Simulation summary

crystal  symmetry  case  method  remark  result
indium mononitride  -  Si-for-In substitution (SiIn), charge +1, defect conc. 1E20 cm-3, w/o free-carrier scattering  r2SCAN + T-matrix and Boltzmann transport  this method missed its lab check on dopants that give free carriers; the defect's scattering is probably a little low  mean phonon-defect scattering rate τ⁻¹ at a frequency of 0.5 THz 0.024 ns⁻¹; mean phonon-defect scattering rate τ⁻¹ at a frequency of 1 THz 0.38 ns⁻¹; mean phonon-defect scattering rate τ⁻¹ at a frequency of 1.5 THz 1.9 ns⁻¹; mean phonon-defect scattering rate τ⁻¹ at a frequency of 2 THz 6.3 ns⁻¹; mean phonon-defect scattering rate τ⁻¹ at a frequency of 3 THz 39 ns⁻¹; mean phonon-defect scattering rate τ⁻¹ at a frequency of 4 THz 62 ns⁻¹
clean InP(001)-2×4 with mixed dimers  -  reaction GeH4(g) → GeH3* + H* (dissociative adsorption; GeH3 goes to the In atom and H to the P atom) at the two atoms of one dimer (bare In and bare P), 2.77 nm² cell  r2SCAN+rVV10  its k-points omit Γ, so the gap may be too wide  slab HOMO energy vs. vacuum before reaction -4.67 eV; slab ε_LUMO referenced to the vacuum level (before reaction) -3.30 eV
o-hafnium(IV) oxide  Pca2₁, #29  Re-for-Hf substitution (ReHf)  DD-RSH-CAM  spin-orbit coupling matters here, and is left out; less sure for a partly filled d or f shell; an unsure finite-size correction  E(3-/5-) - E_VBM 5.94 eV; E_CBM - E(3-/5-) 1.19 eV
β-phase Si₃N₄ (0001) surface with areal densities of 6.0 NH₂/nm² and 6.0 NH/nm²  -  band of the rock of CH3 bonded to C (mixed with the Mo-N stretch of N bonded to C and Mo; the highest in wavenumber of 4 such; one mode per cell) at the reacting site after the step N-H* + Mo(NtBu)2(NMe2)2 → N-Mo(NtBu)2(NMe2)* + HNMe2, in-plane cell area of 1.5 nm²  r2SCAN+rVV10  the product may have lower forms  contribution of the assigned motion to the band 61 %
F loss from MoF₅* to give MoF₄* and F* on the Si-terminated (112) facet of tetragonal-phase MoSi₂ already covered by 14.5 F adatoms per nm²  -  in-plane cell area 1.24 nm²  harmonic transition-state theory on r2SCAN+rVV10//rev-vdW-DF2  the same calculation in rev-vdW-DF2 missed its lab check on clean surfaces' barriers; the surface itself rearranges; the layer rearranges into a lower form than its reference; an adsorbed state may be short-lived; it may split as it lands; the layer has a lower arrangement that the search missed; counts from the reactant's rearranged layer; the top may be too high, as its layer is in a higher form than the reactant's; may include a further rebuilding of the surface; may be too fast, as any rise to the separated fragments isn't counted  log₁₀ of the forward rate constant k_f (s⁻¹) at 200 °C 0.2; log₁₀ of the forward rate constant k_f (s⁻¹) at 300 °C 2.0; log₁₀ of the forward rate constant k_f (s⁻¹) at 400 °C 3.2
first transition state for hydrolysis of the Si-O bond of the SiO₂ cluster model Si(OH)F₂-OSiH₃ in aqueous solution  -  4 further explicit waters, in pure water, associative path; at this point: Si-O forms  B3LYP-D4/C-PCM  -  Si–O(leaving group) distance 1.620 Å; imaginary-mode frequency ν_i (magnitude) 123 cm^-1; r(Si–O, forming) 2.189 Å; bond angle between the attacking and departing groups 83 degrees
GeSi3  P-4m2  Sr on Ge's site, an ordered alloy  DD-RSH-CAM  a charge may not be stable; this method missed its lab check  E_CBM - E(-/2-) 0.11 eV
bare (101̄0) facet of GaN  -  band of the umbrella of CH3 bonded to N (the lower in wavenumber of 2 such; one mode per cell) at the reacting site after the step SiMe3(NMe2) → SiMe3* + NMe2*, in-plane cell area of 1.0 nm²  r2SCAN+rVV10  not checked against measurements; the product may have lower forms  IR band intensity per simulation cell (electric field along the surface normal) 0.0 km/mol
HfO₂/GaAs(110) stack  -  As atom (bonded to 3 Ga at 2.42 to 2.46 Å; 0.0 Å from the defect's centre; 0.7 Å into the GaAs from the interface) at an As dangling bond (backed by three Ga) (charge -1; 0.7 Å into the GaAs from the interface) in a stack  r2SCAN ΔSCF on HSE06 geometries  atoms' shifts narrowly missed their lab check; one small model of the interface  As 3d binding energy minus its average over interior sites of the GaAs without the defect -0.74 eV
Zr(CH3C(CH2)CH3)F3 adsorbed on Al-terminated D023-ZrAl3(110)  -  -  rev-vdW-DF2  this method missed its lab check  E_f (vs. Zr(s), CH₄(g), HF(g), H₂(g)) -4.08 eV
4H-SiC  P63mc  B on Si's site next to interstitial O, 4H polytype, charge 0, C1 but nearly Cs symmetry  DFT (r2SCAN)  -  bond length r(O–B) in the defect centre 1.374 Å; total magnetic moment (spin contribution) 1 μB
Ga in place of one Co atom 3.8 Å below the Co/Si-terminated CoSi2(110) surface  -  -  rev-vdW-DF2  -  perpendicular height of gallium measured from the outermost atoms of the clean surface -3.64 Å; off-site relaxation distance of gallium 0.15 Å; shortest Ga–Si distance 2.51 Å; AIM atomic charge q_Ga -0.30 e; Δr_max (host atoms) 0.35 Å
single Ir adatom at a square-microfacet (A-type) step on the Ti(0001) surface  -  -  transition-state theory on RPBE with PBEsol's prefactor  the same calculation in r2SCAN+rVV10 missed its lab check on barriers; the adatom is metastable, as it's lower once it enters or rearranges the surface  on-terrace surface-diffusion hopping rate per path at 25 °C 1.7e+07 s⁻¹; on-terrace surface-diffusion hopping rate per path at 100 °C 1.8e+08 s⁻¹; on-terrace surface-diffusion hopping rate per path at 250 °C 2.6e+09 s⁻¹; on-terrace surface-diffusion hopping rate per path at 400 °C 1.2e+10 s⁻¹
antipolar o-Hf₀.₅Zr₀.₅O₂ (100) film (Pbca, freestanding, 6 cation layers thick)  -  Miller indices referred to a 10.0 × 5.2 × 5.1 Å cell, alternating Hf and Zr planes, 3 H₂O adsorbed per 27 Å² cell on each surface  one-shot HSE06 on r2SCAN+rVV10 orbitals and geometries  not checked against measurements; some molecules are loosely bound and turn easily; sensitive to the arrangement of H; the k-mesh can miss a band edge  mean electron affinity χ of the two faces, referenced to the bulk conduction band minimum 1.56 eV
amorphous-phase Ni₃Al  -  melt-quenched, parallel starting moments, static atoms, Mott two-current combination  r2SCAN + Kubo-Greenwood on PBEsol geometries  the same calculation in PBEsol missed its lab check on glasses; spin mixing could raise it; this functional tends to overestimate metals' moments; a learned potential made the glass  ρ(T → 0) 73.3 micro-ohm cm
h-boron nitride  -  B-site vacancy (VB), total magnetization (μB): 1 for q = 0, 2 for q = -1  DD-r2SCAN  may be a broken-symmetry spin state; such values missed their lab check  E_em for electron capture at q = 0 (vertical, if radiative) 3.78 eV; vertical photoionization energy for electron emission from charge state -1 4.75 eV; vertical emission energy for radiative hole capture at charge state -1 1.98 eV; vertical photoionisation energy for hole release from charge state 0 2.95 eV
Au at the Σ5 (210)[001] symmetric tilt grain boundary in bcc Mo  -  one solute atom per 0.89 nm²  DFT (PBEsol)  only its sign in r2SCAN was checked against measurements  Rice-Wang change in work of separation per solute atom, solute at its most stable site on either fracture surface (negative if embrittling) -1.26 eV
interstitial oxygen near the interface between amorphous HfO₂ and the underlying amorphous Al₂O₃  -  interface 1, depth 5.5 Å into a-Al₂O₃, CN(Al) = 1 and CN(O) = 1 for charge +1, CN(Al) = 3 for charge -2  hybrid DFT (HSE06)  one site in one model; this method missed its lab check; includes rebonding  vertical defect level above the valence band edge of amorphous HfO₂, charge state +1 to 0 3.35 eV; reorganization energy in the final charge state, q = +1 → 0 2.29 eV; configuration coordinate displacement ΔQ for the +1/0 transition 5.6 amu^½ Å
monolayer boron phosphide on a polar monolayer of α-In2Se3-type Ga2S3  -  2×2 on √3×√3 cells, rotated by 30°, the polar layer strained to fit, as the polar layer's dipole switches from away from boron phosphide to toward it  rev-vdW-DF2  not checked against measurements; rough, as the gap is nearly or fully closed  ΔE 1.07 meV/Å²; change in electrostatic potential difference (top vacuum minus bottom vacuum) 2.419 V; change in the mean electrostatic potential at boron phosphide's atoms relative to the polar layer's 1.079 V
periodically repeated stack of (001)-oriented TiO₂ and HfO₂ layers on a common anatase lattice  -  5 and 1 cation planes in turn, stress-free, space group C2, the ideal anatase cell's axes a ≤ b, single domain at 0 K and fixed strain  DFT (PBEsol)  the same calculation in r2SCAN+rVV10 missed its lab check; functionals disagree on whether it's polar; the cell is polar, so this may be a frozen ferroelectric's response; its symmetry isn't settled  smallest principal value of the zero-frequency dielectric tensor 23.7; intermediate principal static dielectric constant 78.7; maximum principal static relative permittivity 85.3
amorphous indium-zinc oxide (5:1 In:Zn)  -  O atom (neighbours In at 2.08 Å (which has 4 O), In at 2.10 Å (5 O), In at 2.17 Å (6 O); 2.49 Å from the defect) at interstitial H (charge -1; as H on metal; nearest metals In at 1.8 Å, In at 1.9 Å, In at 2.1 Å, Zn at 3.1 Å and In at 3.4 Å)  HSE06 ΔSCF on r2SCAN geometries  not checked against measurements; a learned potential made the glass; the structure isn't a minimum in HSE06; usually not the lowest form at this charge; without the cell's charged background, about 0.2 eV higher per unit of positive charge  O 1s chemical shift in binding energy, referenced to the average of all O sites in the defect-free film -0.64 eV
amorphous In-Ga-Zn oxide (In:Ga:Zn = 1:3:6)  -  O atom (bonded to 2 Ga and 1 Zn; to 1 In, 2 Ga and 1 Zn without the defect; 1.61 Å from the defect) at interstitial H (charge +1; as a hydroxyl; nearest metals Zn at 2.4 Å, Zn at 2.4 Å, Zn at 2.5 Å, Ga at 2.6 Å and Zn at 2.6 Å)  DFT (r2SCAN)  such values missed their lab check; a learned potential made the glass  ¹⁷O QCC (C_Q) 4.53 MHz; asymmetry parameter η of the electric field gradient tensor 0.50
amorphous In-Ga-Zn-O (In:Ga:Zn = 1:4:1)  -  O atom (of a hydroxyl; neighbours Ga at 1.93 Å (which has 4 O), Ga at 1.98 Å (5 O); H at 1.003 Å; 1.0 Å from the defect) at interstitial H (charge +1; as a hydroxyl; nearest metals Ga at 2.3 Å, Ga at 2.4 Å, Ga at 2.7 Å, Ga at 3.0 Å and Ga at 3.0 Å)  LAK ΔSCF on r2SCAN geometries  a learned potential made the glass; without the cell's charged background, about 0.2 eV higher per unit of positive charge  O 1s chemical shift in binding energy, referenced to the average of all O sites in the defect-free film 1.39 eV
AlSb  F-43m  Sb vacancy at the Al core of the 30° Shockley partial, Burgers vector 1/6⟨112⟩, line along ⟨110⟩, glide plane (111), core structure: glide set, with its core atoms paired along the line, one defect per 17.5 Å of line  dielectric-dependent r2SCAN hybrid on r2SCAN geometries  the same calculation in r2SCAN missed its lab check in Si; includes the potential of a charged line, which depends on the cell  segregation energy to the dislocation for charge state -1, sign chosen so that positive means attraction 1.04 eV
T-phase (P42/nmc) ZrO₂ (101) film with 6 layers of metal ions and vacuum on both sides  -  both faces clean, 1 O vacancy and 2 substitutional Ga (Zr site, mid-film) per 45 Å² cell, (hkl) in the 3.6 × 3.6 × 5.2 Å setting  r2SCAN+rVV10  not checked against measurements; the doped film is only metastable  average effective coordination number (ECN) of gallium atoms 3.95; average Ga bond length 1.874 Å; average Bader charge on the gallium atoms 1.92 e; minimum distance between gallium atoms 5.36 Å; closest Ga-to-O-vacancy distance 2.57 Å; average change in bond vectors far from the dopants 0.14 Å
bare Au(111) surface  -  ordered monolayer of the carboxylic acid C11H5F17O2 (R-COOH → RCOO* + ½ H2, R = 1H,1H,2H,2H-perfluorodecyl), 2.75 × 10¹⁴ molecules/cm², 1 per cell  rev-vdW-DF2  without the herringbone reconstruction  gauche defect count of the molecular tails 0 per cell; number of adsorbate–surface bonds averaged over the molecules 2 per molecule; average O–Au bond length (molecule–surface) 2.25 Å
amorphous indium-gallium oxide (3:1 In:Ga)  -  In atom (bonded to 5 O and 1 H; to 6 O without the defect; 2.07 Å from the defect) at an O vacancy holding one H (charge +1; as H on metal; the missing O was bonded to 4 In; nearest metals In at 2.0 Å, In at 2.2 Å, In at 2.4 Å, In at 2.6 Å and In at 3.3 Å)  DFT (r2SCAN)  such values missed their lab check, which had only other elements; a learned potential made the glass  C_Q(¹¹⁵In) 176 MHz; asymmetry parameter η of the electric field gradient tensor 0.23
In_6 cluster on bare TiSi₂(001) with the C54 (Strukturbericht) structure  -  lowest-lying isomer found, unreacted with the support  DFT (PBEsol)  the same calculation in r2SCAN+rVV10 missed its lab check; the thin slab distorts; the surface is metastable, as it has a lower form  mean adsorption energy per atom relative to free atoms (positive = exothermic) 2.94 eV
tetragonal strontium titanium trioxide  -  Zn-for-Ti substitution (ZnTi), charge -1, spin 1/2, about C1 symmetry, nucleus: O with 1 Ti at 1.96 Å, 1 Zn at 2.15 Å and 3 Sr at 2.51 to 3.01 Å, with the most spin  DD-PBE0 on HSE06 geometries  this charge is never the stable one; some of the distortion may be the host's own  ¹⁷O Fermi contact term -31.4 MHz; axial component of the ¹⁷O hyperfine tensor, (A∥ − A_iso)/2 -77.8 MHz; electric quadrupole interaction constant eQV_zz/h of O-17 -9.46 MHz; local spin population from Voronoi analysis 0.496 electrons
gas-phase ligand transfer Sn(N(CH₃)₂)4 + SiH₂Cl₂ -> Sn(N(CH₃)₂)3Cl + SiH₂ClN(CH₃)₂  -  -  transition-state theory with Eckart tunneling on ωB97M-V//ωB97X-D3(BJ)  not checked against measurements; part of the path wasn't followed, so the barrier may be higher; a lower saddle may exist; overstated, as the saddle lies below the reactants  log₁₀[k_∞(100 °C)/(cm³ molec⁻¹ s⁻¹)] -15.5; log₁₀[k_∞(200 °C)/(cm³ molec⁻¹ s⁻¹)] -15.6; log₁₀[k_∞(300 °C)/(cm³ molec⁻¹ s⁻¹)] -15.6; log₁₀[k_∞(400 °C)/(cm³ molec⁻¹ s⁻¹)] -15.5
amorphous In-Ga-Zn oxide (In:Ga:Zn = 2:3:1)  -  O atom (neighbours Ga at 1.76 Å (which has 3 O), In at 2.06 Å (6 O), Zn at 2.17 Å (5 O); 3.11 Å from the defect) at an O vacancy (charge +2; the missing O was bonded to 2 In and 2 Ga; nearest metals Ga at 2.4 Å, In at 2.5 Å, Ga at 2.6 Å, In at 2.9 Å and In at 3.6 Å), 1 eV broadening, energy scale calibrated to ZnO's measured peak  r2SCAN with half a core hole  not checked against measurements; a learned potential made the glass  O K-edge absorption intensity at the top of peak 1 of 4 (as a cross section) 0.82 Mb; cross section at the 2nd of 4 maxima in the O K-edge NEXAFS 0.82 Mb; O K-edge XAS peak height (absolute cross section, 3rd of 4 peaks) 0.97 Mb; σ_abs at the 4th of 4 O K-edge maxima 0.51 Mb
glassy SiO_x at x = 1.75 (Si₄₀O₇₀ structural model)  -  reaction Si-Si + HBr → Si-Br + H-Si of one molecule with one Si-Si bond, at one 2.32 Å bond selected for low transition-state energy, attacked Si coordinated by 3 O and 1 Si, leaving Si by 3 O and 1 Si, its other bonds at 104°, 114° and 115° to the breaking bond  r2SCAN on r2SCAN+rVV10 geometries  barely checked against measurements; the glass is a bond-switching model; other bonds change too; probably about 0.2 eV too low, to judge by coupled cluster on molecules  ΔE‡ (relative to the separated gas molecule and glass) 1.10 eV; energy barrier relative to the most stable pre-reaction complex at the bond 1.20 eV